{"compound": "tetragonal Sc4MoAl3", "space_group": "I4/mmm", "system": "neutral antisite Sc on the Al sublattice (ScAl) (8-fold site), 32-site supercell, all Δμ = 0 relative to the elemental phases", "method": "r2SCAN+SOC", "remark": "doubtful: it includes the strain energy of another functional's geometry", "formation energy [eV]": 1.78}
{"compound": "monoclinic TaW3S7Se", "space_group": "Cm", "system": "neutral vacancy on the S sublattice (VS) (site 2 of 7), 24-site supercell, all Δμ = 0 relative to the elemental phases", "method": "HSE06+D3(BJ)", "remark": "doubtful: it includes the strain energy of another functional's geometry", "formation energy [eV]": 4.37}
{"compound": "MgSc3Pt2", "space_group": "Pmc21", "system": "neutral Pt-on-Mg antisite, 24-atom cell, from the pure elements", "method": "HSE06", "remark": "doubtful: it includes the strain energy of another functional's geometry", "formation energy [eV]": -0.65}
{"compound": "monoclinic In2GaBP4", "space_group": "Pm", "system": "neutral vacancy on the P sublattice (VP) (site 4 of 4), 32-site supercell, all Δμ = 0 relative to the elemental phases", "method": "HSE06", "remark": "doubtful: it includes the strain energy of another functional's geometry", "formation energy [eV]": 1.85}